Simulation summary

Task: estimate the r2SCAN result for the (101) face of tetragonal Pt5V4Nb in P4/mmm, #123 (d_slab = 10.7 Å) (remark: doubtful: the cells may differ in a second way, such as a distortion that only some of them made, so their differences needn't come from the stated change).
Answer: surface energy 2.67 J/m²

Q: What does r2SCAN give for the (001) face of triclinic RbSbS2 in P-1, #2 (d_slab = 11.5 Å)?
A: The surface energy is 0.15 J/m².

Task: estimate the PET-MAD-S 1.6 (machine-learned potential) result for the (10-10) surface of Po in R-3m (8.2 Å film).
Answer: surface energy 0.17 J/m²

Q: What does PBEsol give for the (001) face of tetragonal RuU2C2 in I4/mmm, #139 (d_slab = 6.2 Å)?
A: The surface energy is 2.19 J/m².

Task: estimate the vdW-DF-cx result for the (010) surface of Mg6InBi5 in P-1 (19.6 Å film) (remark: doubtful: it includes the strain energy of another functional's geometry).
Answer: surface energy 0.58 J/m²

Task: estimate the TM result for the (11-20) face of hexagonal TiPo in P63/mmc, #194 (d_slab = 5.6 Å) (remark: doubtful: it includes the strain energy of another functional's geometry).
Answer: surface energy 0.80 J/m²

Task: estimate the PBEsol result for the (11-20) surface of α-MoB2 in P6/mmm (4.5 Å film).
Answer: surface energy 2.61 J/m²

Q: What does r2SCAN+rVV10 give for the (100) face of tetragonal ZnPt2Sc in I-4m2, #119 (d_slab = 7.6 Å) (remark: doubtful: it includes the strain energy of another functional's geometry)?
A: The surface energy is 2.08 J/m².

Task: estimate the HSE06 result for the (010) face of monoclinic TaO2 in P21/c, #14 (d_slab = 4.8 Å).
Answer: surface energy 1.32 J/m²

Q: What does PBEsol give for the (001) face of tetragonal Rh4Ru in I4/m, #87 (d_slab = 5.7 Å)?
A: The surface energy is 2.96 J/m².

Task: estimate the PBEsol result for the (001) face of cubic FeLaF6 in Fm-3m, #225 (d_slab = 4.3 Å).
Answer: surface energy 0.56 J/m²

Q: What does r2SCAN give for the (10-10) face of trigonal Cu2YbLiP2 in P-3m1, #164 (d_slab = 10.2 Å)?
A: The surface energy is 1.61 J/m².

Q: What does rMS-RPBEl give for the (110) face of cubic BiNiLa in F-43m, #216 (d_slab = 4.7 Å) (remark: doubtful: it includes the strain energy of another functional's geometry)?
A: The surface energy is 0.77 J/m².

Q: What does EAM (force field) give for the (001) face of monoclinic Ni2PtCo2 in C2/m, #12 (d_slab = 8.1 Å)?
A: The surface energy is 2.48 J/m².

Q: What does r2SCAN give for the (110) surface of Sc3RuPt2 in P4/mmm (9.3 Å film)?
A: The surface energy is 1.67 J/m².

Task: estimate the HSE06 result for the (100) surface of La3PdZn in C2/m (8.2 Å film) (remark: doubtful: it includes the strain energy of another functional's geometry).
Answer: surface energy 0.86 J/m²